| formula | system | functional | remark | binding energy per atom relative to isolated adatoms (positive = bound) [eV] | E_detach (one atom to an isolated adatom) [eV] | E_bind per atom, free-atom reference (positive = stable) [eV] |
|---|---|---|---|---|---|---|
| Cu_2 cluster on low-cristobalite SiO2(101) with 4.9 single silanol groups per square nanometre | most stable structure located, not reacted with the substrate | HSE06+D3(BJ)//r²SCAN+rVV10 | the same calculation in r2SCAN+rVV10 missed its lab check | 1.12 | 2.23 | 1.53 |